Computed values

Task: estimate the HSE06 ΔSCF result for an As atom (bonded to 2 Ga at 2.39 to 2.48 Å and 1 Al at 2.56 Å; 4.8 Å from the defect's centre; 0.7 Å into the GaAs from the interface) at an As dangling bond (backed by two Ga and one Al) (charge -1; 0.7 Å into the GaAs from the interface) in a stack of Al2O3-covered, arsenic-terminated GaAs(001) (remark: atoms' shifts narrowly missed their lab check; one small model of the interface).
Answer: As 3d core-level shift relative to the mean binding energy inside defect-free GaAs -0.93 eV

Q: What does r²SCAN give for an O atom (bonded to 1 Ga and 2 Zn; to 1 Ga and 3 Zn without the defect; 3.69 Å from the defect) at interstitial H (charge -1; as a hydroxyl; nearest metals Ga at 2.3 Å, Zn at 2.6 Å, Zn at 2.7 Å, Ga at 2.7 Å and Ga at 3.4 Å) in a-Ga-Zn-O (cation ratio Ga:Zn = 1:5) (remark: not checked against measurements; a learned potential made the glass; metals trap two of the electrons, and in HSE06 such forms are almost never as stable as charge +1; without the cell's charged background, about 0.2 eV higher per unit of positive charge; with the core hole its sign may differ)?
A: The O 1s BE shift (initial state only) vs. mean O BE of the defect-free film is -0.23 eV and the O 1s binding energy shift without final-state effects, relative to the same atom in the absence of the defect is -0.10 eV.

Task: estimate the RPBE on r2SCAN geometries result for one impact of a neutral 50 eV Ar atom on freestanding monolayer h-BN (incident at 30° from the normal, on a line that passes 1.01 Å from N at the top and 0.24 Å from B at the top, slab at 0 K, at the moment of the greatest force on the projectile) (remark: not checked against measurements; one trajectory, not a mean).
Answer: potential energy change ΔE_pot from the resting slab and far-off projectile 17.11 eV

Q: What does r²SCAN give for interstitial Ru in YAl3N4 in Cm (an ordered alloy) (remark: the guest may have taken a host atom's site)?
A: The ruthenium Bader net charge at a total defect charge of +1 is 0.27 e.

Task: estimate the HSE06-D3(BJ)//r2SCAN+rVV10 result for the etch step (*O)3SiF + HF(g) + H2O(g) → (*O)2SiF2 + *OH + H2O(g) (HF breaking the Si-O back bond, with H2O as the proton's relay) on a-SiO2 slab carrying 1.4 free OH per nm² of surface (Si site, starting coordination 1 F (1.58 Å) + 3 O (1.63, 1.63, 1.65 Å), rupture of the 1.65 Å bond, lateral cell area 1.45 nm²) (remark: not checked against measurements; one patch of a glass that a learned potential made; one site of one small amorphous model; other bonds change too; the surface is metastable, as it has a lower form).
Answer: E(separated products) − E(separated reactants) -2.00 eV, reaction energy before product desorption (relative to isolated reactants) -2.48 eV and desorption energy E_des of the volatile product 0.48 eV

Q: What does optB88-vdW on rev-vdW-DF2 geometries give for an ordered monolayer of the phosphonic acid C6H2F5O3P (R-PO(OH)2 → RPO3H* + H*, R = pentafluorophenyl, H* on a surface anion) on bare monoclinic HfO2(-111) substrate (remark: not checked against measurements; a small difference, which magnifies errors; at one density or more, protons moved, so the layer isn't quite the equation's product)?
A: The reaction energy ΔEr per molecule inserted into the monolayer (from 2.29 to 3.44 molecules/nm², negative if downhill) is -3.1 eV.

Task: estimate the r2SCAN on r2SCAN+rVV10 geometries result for the reaction Na-O + NH3 → Na-NH2 + H-O of one molecule with one Na-O bond in amorphous Na2Si2O5 (at the bond with the lowest transition state found) (remark: barely checked against measurements; a learned potential made the glass; probably about 0.2 eV too low, to judge by coupled cluster on molecules; the search is unsure in glasses with a metal).
Answer: energy barrier relative to the most stable pre-reaction complex at the bond 0.99 eV

Task: estimate the result of a mean-field microkinetic model on RPBE//rev-vdW-DF2 (worse than guessing on published processes) for thermal ALD of NiSi from sequential Ni(CO)4 and then Si2H6 pulses on mixed Ni/Si-terminated NiSi(010) (b < a < c axis setting) (doses: 10 Pa for 2 s then 100 Pa for 10 s, with 5 s purges) (remark: this model missed its lab check; growth from the precursor alone may be false; the model has no sink for the precursor's carbon, so any that stays limits growth; saturation is unsure, as dense layers rebuild the surface; unlimited, CVD-like growth from an endless supply of gas, off the film's composition).
Answer: net growth per cycle (GPC) of Ni at 300 °C 0.16 atoms/nm², net growth per cycle (GPC) of Si at 300 °C 0.33 atoms/nm², net growth per cycle (GPC) of Ni at 400 °C 0.22 atoms/nm² and net growth per cycle (GPC) of Si at 400 °C 0.44 atoms/nm²

Q: What does LDA on r2SCAN+rVV10 geometries give for an antipolar o-ZrO2 (210) film (Pbca, freestanding, 8 cation layers thick) (orientation given for a 10.1 × 5.3 × 5.1 Å bulk cell, each surface carrying 6 adsorbed H2O per 74 Å²) (remark: the same calculation in r2SCAN+rVV10 missed its lab check)?
A: The surface formation energy (mean of both faces, relative to the crystal and free H2O at 0 K) is -0.69 J m-2 and the E_ads per H2O on the clean slab (negative if exothermic) is -1.841 eV.

Task: estimate the r2SCAN+rVV10 result for the etch step (*As)2(*AsH)InF → the surface without it + InF(g) (InF leaving; once the site has reacted with 1 HF) on clean InAs(110) (A = 1.57 nm² per surface cell) (remark: it's only for a move to another site; the saddle may be that of another motion).
Answer: length of the shortest of 3 scissile In-As bonds in the transition-state geometry 2.89 Å, In–As separation at the saddle point (longest of 3 bonds broken in the reaction) 4.51 Å and lower bound on the imaginary-mode wavenumber of the transition state 50 cm^-1

Task: estimate the r²SCAN result for HfO2:Gd (Pca2₁, 6.25% cation-site substitution, 1.56% of O sites vacant for charge balance) (biaxially strained (-3%) (001) film, single Hf30Gd2O63 SQS, coherent polarization reversal through the tetragonal structure) (remark: not checked against measurements).
Answer: transition-state energy for polarization switching, relative to the initial polar state 75.0 meV per formula unit, end-point energy difference of the switching path (final minus initial) at fixed dopant arrangement 29.1 meV per formula unit and c-axis spontaneous polarization, half the polarization change on switching 55.9 μC/cm2

Q: What does HSE06 on r2SCAN geometries give for an extra Co atom in low-density amorphous SiO2 (charge state q = +1, arithmetic mean over cells) (remark: not checked against measurements; the glass is a bond-switching model)?
A: The Em (10 Å, from lowest-energy site) is 0.67 eV.

Q: What does r2SCAN+rVV10 give for polar orthorhombic (Pca21) ZrO2 with Si on 3.12% of the cation sites and Sn on 3.12% of the cation sites (stress-free, one quasi-random Zr30SiSnO64 cell, lowest unconstrained path found for polarization reversal in 32 formula units)?
A: The volume per cation site (TS) is 33.96 Å3 and the computed VBM–CBM gap (at the transition state) is 4.28 eV.

Q: What does RPBE give for Ti diffusion along the coincidence interface of Cu(111) with N-terminated TiN(111) (matched at 4:3 surface cells, rotated by 30°, TiN strained by -2.4% and -2.4%) (remark: the same calculation in r2SCAN missed its lab check; an idealized interface)?
A: The energy barrier for migration along [-101] of the pair formed by Ti on a Cu site and a Cu vacancy is 1.89 eV and the energy barrier for migration along [1-21] of the pair formed by Ti on a Cu site and a Cu vacancy is 1.89 eV.

Q: What does a mean-field microkinetic model on rev-vdW-DF2 (worse than guessing on published processes) give for thermal ALD of Rh on Rh(100) from Rh(MeCp)(chd), then O2, then H2 (doses: 10 Pa for 2 s then 100 Pa for 10 s then 100 Pa for 10 s, with 5 s purges, chd: 1,3-cyclohexadiene) (remark: this model missed its lab check; the model has no sink for the precursor's carbon, so any that stays limits growth; saturation is unsure, as dense layers rebuild the surface; self-limited growth)?
A: The net growth per cycle (GPC) of Rh at 200 °C is 2.5 atoms/nm², the net growth per cycle (GPC) of Rh at 300 °C is 2.7 atoms/nm² and the net growth per cycle (GPC) of Rh at 400 °C is 1.8 atoms/nm².

Task: estimate the PBEsol ΔSCF on r2SCAN+rVV10 geometries result for an O atom (in C4H10AlO3; bonded to O and C; accepting an H bond from O) of the adsorbed product of the step O-AlEt2* + O3 → O-AlEt(CH2CH2-OOOH)* (earlier: AlEt3 monomer binds at O-H and loses Et as C2H6) on hydroxylated α-Al2O3(0001), with 15.3 bridging OH per nm² (coverage 0.73 per nm²) (remark: its lab check passed, but had no case like this; the product may have lower forms; less sure, as electrons probably drifted into a level that the hole pulls down).
Answer: O 1s core-level binding energy (CLBE, from the surface's pre-adsorption vacuum level, aligned to one measured peak) 538.02 eV and ΔEB(O 1s) relative to the substrate line 3.68 eV

Task: estimate the ωB97M-V/SMD//B3LYP-D4 result for W–N bond cleavage in WO2(OH)-NHWO2OH (a cluster model of an oxidized tungsten nitride surface) by HF in aqueous solution (1 M etchant, 3 more waters treated explicitly, bond from the metal to the incoming group forms first) (remark: this method missed its lab check; includes the metal's uptake of water; the metal may hold too few waters; forms with a further bridge, which can be much lower, were left out).
Answer: electronic energy of the entrance-channel complex relative to the separated-reactant asymptote -118.0 kJ mol⁻¹, electronic energy of transition state 1 (tungsten–fluorine bond formation) referenced to the infinitely separated reactants -100.2 kJ mol⁻¹, electronic energy ΔE of the intact-bond intermediate with a new non-aqua ligand on the metal, measured from the isolated reactants -102.2 kJ mol⁻¹, electronic energy of the second transition state (W–N bond breaking with hydrogen transfer) with respect to the isolated reactants -98.4 kJ mol⁻¹ and electronic energy ΔE of the product complex referenced to the free reactants -198.8 kJ mol⁻¹

Task: estimate the r²SCAN result for an O atom (bonded to 1 In, 1 Ga and 1 Zn; 2.41 Å from the defect) at an O vacancy with one H 3.7 Å away (charge -1; as H on metal; the missing O was bonded to 1 In and 2 Zn; the metals nearest to the vacant site are In at 1.7 Å, Zn at 1.8 Å, Zn at 1.9 Å, Zn at 2.5 Å and Zn at 3.2 Å) in amorphous InGaZnO4 of low density (5.24 g/cm³) (remark: not checked against measurements; a learned potential made the glass; metals trap two of the electrons, and in HSE06 such forms are almost never as stable as charge +1; without the cell's charged background, about 0.2 eV higher per unit of positive charge; with the core hole its sign may differ).
Answer: O 1s BE shift (initial state only) vs. mean O BE of the defect-free film -0.28 eV and O 1s binding energy shift without final-state effects, relative to the same atom in the absence of the defect -0.12 eV

Task: estimate the GGA-PBEsol result for the band of the Si-Cl stretch of Cl bonded to Si (mixed with the symmetric Mo-Si stretch of Si bonded to Cl and three Mo; one mode per cell) at the reacting site after the step SiH2Cl2 → SiH2Cl* + Cl* on bare Mo(110) (1.1 nm² cell) (remark: not checked against measurements; the product may have lower forms).
Answer: IR intensity per cell with the field normal to the surface 75 km/mol

Task: estimate the GGA-PBEsol result for Mg replacing W at a ⟨100⟩ dislocation of edge character in W in Im-3m (dislocation with b = ⟨100⟩ lying along ⟨011⟩ in the (011) slip plane, defect–image distance 8.9 Å along the line) (remark: the same calculation in r2SCAN missed its lab check).
Answer: defect–dislocation binding energy, positive for attraction 1.15 eV

Q: What does HSE06 ΔSCF on r2SCAN geometries give for an O atom (neighbours Ga at 1.81 Å (which has 4 O), Zn at 1.86 Å (4 O), Zn at 1.93 Å (4 O)) in amorphous indium gallium zinc oxide with an atomic ratio of In:Ga:Zn = 1:1:4 (quenched sample no. 6, free of defects) (remark: not checked against measurements; a learned potential made the glass)?
A: The O 1s chemical shift in binding energy, referenced to the average of all O sites in the defect-free film is 0.10 eV.

Q: What does HSE06 on r2SCAN geometries give for Si3Ge (space group P-4m2) in which Pb replaces 1.04% of the Si atoms (3.8×10²⁰ cm⁻³) (ordered alloy, periodic neutral dopants, 2Si+2Ge neighbor site, undoped r2SCAN lattice parameters, site sym. mm2, w/o SOC) (remark: this method missed its lab check; another form is close in energy, and other methods may prefer it)?
A: The computed Δ(EC − EV) on doping for the host-like band edges is -0.038 eV.

Task: estimate the r2SCAN on HSE06 geometries result for Mn on Ti's site in anatase TiO2 in I41/amd (charge -1, spin 2, about D2d symmetry, nucleus: O with 1 Mn at 1.90 Å and 2 Ti at 1.95 Å, 1.9 Å from the atom with the most spin, mean of 2 alike).
Answer: oxygen-17 quadrupole coupling constant (QCC) 2.47 MHz and spin-up minus spin-down electron count in the atom's Voronoi cell 0.000 electrons

Task: estimate the r²SCAN result for Sb at the Mo(110)/α-Al2O3(0001) coincidence interface with Al-terminated α-Al2O3 (A = 0.77 nm² per solute, coincidence lattice of 11:4 surface meshes, azimuthal rotation 7.1°, Al2O3 strained by 2.4% and -3.9%) (remark: not checked against measurements; an idealized interface, with no sites tried inside the Al2O3; the cell's two interfaces act on each other across the thin layer).
Answer: solute segregation energy to the free Mo fracture surface relative to a substitutional site in bulk Mo (negative if bound) -3.87 eV

Task: estimate the ωB97M-V/SMD//B3LYP-D4 result for the TS1 structure on the aqueous-phase pathway for Ga–N scission of Ga(OH)F(H2O)-NHGa(OH)2(H2O) (a molecular model of GaN) by the HF2⁻ anion (3 further explicit waters, etchant at 1 mol/L, a path on which the metal first binds the new group; at this point: Ga-F forms).
Answer: bond order (Wiberg) of the Ga–N linkage to the departing fragment 0.51, intrinsic atomic orbital partial charge on the central gallium atom 1.36 e, charge of the departing N atom in the intrinsic atomic orbital basis -0.96 e and Wiberg bond index of the forming Ga–F bond 0.10

Task: estimate the RPBE at r2SCAN's lattice result for a complex of N at the P position and a missing P atom in zincblende GaP in F-43m (charge +3, Cs symmetry, local vibrational mode: the highest of 3, mainly a stretch of Ga-N).
Answer: harmonic mode frequency ω (64-site supercell, Brillouin zone sampled at one point) 556 cm^-1

Q: What does r2SCAN+rVV10 give for a (001)-oriented ferroelectric PbZr0.5Ti0.5O3 film (P4mm) sandwiched between short-circuited rhodium-terminated RhAl(001) electrodes (16 cation planes thick, ending in (Zr,Ti)O2 below and PbO above, ordered alloy, CsCl-type RhAl strained to fit the film, abrupt single-domain model, polarized away from the top interface) (remark: not checked against measurements; the electrode is strained by up to 5.2%; a band edge is near the Fermi level in r2SCAN+rVV10, so carriers may spill into the film)?
A: The out-of-plane polarization ratio P_mid-film/P_bulk is 85 %.

Q: What does r2SCAN + one-dimensional multiphonon theory with HSE06 coupling give for a complex of B at the Si position and C at the Si position in beta-Si3N4 (total spin moment of 1 μB in the 0 charge state and 0 μB in the -1 charge state, with a metastable structure in the 0 charge state) (remark: the pair isn't bound at some charges; from an extrapolated curve; near or past the s-wave limit, so it only shows fast capture; such values missed their lab check badly, and real capture can be far faster)?
A: The hole capture cross section by direct multiphonon emission at 300 K for the defect in charge state -1 is 2.5e-13 cm².

Task: estimate the r²SCAN result for Mg diffusion along the Cu Σ5(001) twist GB (fcc) (remark: this method missed its lab check).
Answer: activation energy for migration of the Mg interstitial or interstitialcy along [310] 0.87 eV and activation energy for migration of the Mg interstitial or interstitialcy along [-130] 0.87 eV

Task: estimate the ωB97M-V/SMD//B3LYP-D4 result for Si–N bond cleavage by aqueous OH⁻ in the silicon nitride cluster model Si(OH)3-NHSiH3 (2 extra explicit H2O, [etchant] = 1 M, associative pathway) (remark: this method missed its lab check).
Answer: G_rel of the reactant complex (RC) at 25 °C, with the infinitely separated reactants set to zero -19.3 kJ mol⁻¹, G_rel of the 1st TS (forming Si–O bond, 25 °C, zero at separated reactants) 30.7 kJ mol⁻¹, Gibbs free energy of the first intermediate (adduct) relative to the separated reactants at 25 °C 0.9 kJ mol⁻¹, TS2 free energy referenced to the free reactants (H-transfer step, T = 25 °C) 34.1 kJ mol⁻¹, free energy of intermediate 2 (an adduct) with respect to the isolated reactants at 25 °C 30.0 kJ mol⁻¹ and relative free energy of the product complex (PC) at 25 °C, with the sum of the isolated reactants set to zero -45.3 kJ mol⁻¹

Q: What does DD-PBE0 + transition-state theory with r2SCAN prefactors give for a-In-W-Zn-O (In:W:Zn = 3:1:2) containing an H_i defect (realization no. 4 of the 155-atom cell) (remark: a learned potential made the glass; the activation energy is too high, to judge by measurements on In-Ga-Zn oxides)?
A: The activation energy Ea for diffusion of the defect with charge +1 between 100 and 400 °C is 1.49 eV and the log10 of the Arrhenius prefactor of the diffusivity in cm²/s for charge +1 between 100 and 400 °C is -2.3.

Q: What does r2SCAN on PBEsol geometries give for random substitution of iridium by arsenic in Ir in Fm-3m (12.0 defects per 100 lattice sites)?
A: The rough proportion of the projected density of states (PDOS) at the Fermi energy due to iridium is 97 % and the rough proportion of the projected density of states (PDOS) at the Fermi energy due to arsenic is 3 %.